Computed values

DFT-HSE06 predicts that Ca(BH4)2 (#5) has a calculated Eg of 6.44 eV. DFT-HSE06 predicts that NaZnPSe4 (#82) has a calculated Eg of 2.95 eV. DFT-HSE06 gives Cs2TlLuF6 (Fm-3m) a calculated Eg of 6.01 eV. DFT-HSE06 gives RbTlTe2 (#140) a calculated Eg of 0.86 eV. DFT-HSE06 predicts that Li4RhF7 (#216) has a calculated Eg of 4.30 eV. DFT-HSE06 gives ordered Cs2CdTe0.5Se1.5 (#8) a calculated Eg of 2.88 eV. DFT-HSE06 predicts that CaMn2F6 (#12) has a calculated Eg of 5.83 eV. DFT-PBE predicts that TbRhIn5 (#123) (remark: 4f levels left out) has a calculated Eg of 0.00 eV.